We ran r2SCAN meta-GGA on TiRhAs [F-43m] and found that its vibrational free energy (50 K) is 38 meV/atom, its vibrational free energy (100 K) is 35 meV/atom, its vibrational free energy (200 K) is 21 meV/atom, its vibrational free energy (298 K) is -3 meV/atom, its vibrational free energy (600 K) is -120 meV/atom and its vibrational free energy (1000 K) is -333 meV/atom.